Calculations on interstitial H near the interface of SiO2 on the polar faces of GaN (0.1 Å into the amorphous SiO2 from interface 2, the N face, (000-1), of GaN against SiO2, bonded to 1 N at charge +1, bonded to 1 Si at charge -1) with HISS (remark: one site in one model; shallow levels aren't counted) yield a stable charge state at the VBM of GaN of 1 e and a thermodynamically stable charge state at E_F = E_CBM in GaN of -1 e.